Computed values

| Compound | Space group | Functional | Formation energy [eV per atom] |
|---|---|---|---|
| orthorhombic Ge1 Ir2 Si1 Ti2 | Pmn21, orthorhombic | SevenNet-l3i5 (machine-learned potential) | -0.88 |
| monoclinic In2 N7 Sc4 Y1 | C2/m, monoclinic | r2SCAN meta-GGA | -1.49 |